According to unimolecular rate theory on PBE0-D3(BJ), gaseous SiI3N(C(CH3)(NCH(CH3)2))(CH(CH3)2) (10 Pa in 100 Pa of N2) (remark: the same calculation in ωB97M-V missed its lab check on main-group rates; faster routes may be missing) has a log10 of an upper bound on the total one-step unimolecular decomposition rate in s⁻¹ (100 °C) of -14.9, a log10 of an upper bound on the total one-step unimolecular decomposition rate in s⁻¹ (200 °C) of -8.9, a log10 of an upper bound on the total one-step unimolecular decomposition rate in s⁻¹ (300 °C) of -4.8, a log10 of an upper bound on the total one-step unimolecular decomposition rate in s⁻¹ (400 °C) of -1.8 and a temperature at which an upper bound on the total one-step unimolecular decomposition rate reaches 0.01 s⁻¹ of 395 °C.

At the unimolecular rate theory on r2SCAN-D4//PBE0-D3(BJ) level, gaseous CHICO (10 Pa in a N2 background of 100 Pa) (remark: the same calculation in ωB97M-V missed its lab check on main-group rates; faster routes may be missing) shows a log10 of an upper bound on the total one-step unimolecular decomposition rate in s⁻¹ (100 °C) of -16.0, a log10 of an upper bound on the total one-step unimolecular decomposition rate in s⁻¹ (200 °C) of -10.1, a log10 of an upper bound on the total one-step unimolecular decomposition rate in s⁻¹ (300 °C) of -6.3, a log10 of an upper bound on the total one-step unimolecular decomposition rate in s⁻¹ (400 °C) of -3.7 and a temperature at which an upper bound on the total one-step unimolecular decomposition rate reaches 0.01 s⁻¹ of 490 °C.

According to unimolecular rate theory on r2SCAN-D4//PBE0-D3(BJ), gaseous CHCNH2 (10 Pa in a N2 background of 100 Pa) (remark: the same calculation in ωB97M-V missed its lab check on main-group rates; faster routes may be missing) has a log10 of an upper bound on the total one-step unimolecular decomposition rate in s⁻¹ (100 °C) of -30.1, a log10 of an upper bound on the total one-step unimolecular decomposition rate in s⁻¹ (200 °C) of -20.8, a log10 of an upper bound on the total one-step unimolecular decomposition rate in s⁻¹ (300 °C) of -14.8 and a log10 of an upper bound on the total one-step unimolecular decomposition rate in s⁻¹ (400 °C) of -10.6.

According to unimolecular rate theory on CCSD(T)//PBE0-D3(BJ), gaseous Si(CH3)3(N(CH3)2) (10 Pa in a N2 background of 100 Pa) (remark: the same calculation in ωB97M-V missed its lab check on main-group rates; faster routes may be missing) has a log10 of an upper bound on the total one-step unimolecular decomposition rate in s⁻¹ (100 °C) of -29.4, a log10 of an upper bound on the total one-step unimolecular decomposition rate in s⁻¹ (200 °C) of -19.0, a log10 of an upper bound on the total one-step unimolecular decomposition rate in s⁻¹ (300 °C) of -12.3, a log10 of an upper bound on the total one-step unimolecular decomposition rate in s⁻¹ (400 °C) of -7.5 and a temperature at which an upper bound on the total one-step unimolecular decomposition rate reaches 0.01 s⁻¹ of 570 °C.